Calculated properties

- Fe3SnGe (R3m, rhombohedral), biaxially strained by -2.25% in the (0001) plane: optB86b-vdW magnetic moment per atom 1.13 μB/atom